First-principles data

| formula | symmetry | functional | result |
|---|---|---|---|
| Ga2Cu6Ca | P4/mmm, tetragonal | PET-OMAD-S (machine-learned potential) | GH 32.00 GPa; Young's modulus (Voigt–Reuss–Hill average) 85.95 GPa; elastic stiffness coefficient c11 147.9 GPa; elastic stiffness coefficient c12 28.49 GPa; elastic stiffness coefficient c13 91.82 GPa; elastic stiffness coefficient c33 130.4 GPa |
| Lu4CSe3 | Cmmm | SevenNet-0 (machine-learned potential) | GH 45.58 GPa; Young's modulus (Voigt–Reuss–Hill average) 116.2 GPa; ν_VRH 0.274; polycrystalline P-wave velocity 3.925 km/s; isotropic aggregate VS 2.188 km/s; Debye temperature derived from elastic moduli 264.2 K |
| TiPtGa | P63/mmc | MACE-MPA-0 (machine-learned potential) | GH 52.25 GPa; Young's modulus (Voigt–Reuss–Hill average) 141.2 GPa; elastic stiffness coefficient c11 303.6 GPa; elastic stiffness coefficient c12 162.3 GPa; elastic stiffness coefficient c13 101.0 GPa; elastic stiffness coefficient c33 175.4 GPa |
| Y3ScO6 | R-3 | r2SCAN | GH 68.39 GPa; Young's modulus (Voigt–Reuss–Hill average) 179.1 GPa; elastic stiffness coefficient c11 266.6 GPa; elastic stiffness coefficient c12 96.48 GPa; elastic stiffness coefficient c13 119.8 GPa |